Simulation summary

When the (10-1) surface of monoclinic FeSn(PO4)2 (No. 11) (top layer 2 O, then SnO, from the bulk band edges) is calculated with HSE06, the ionization potential (IP) is 6.54 eV.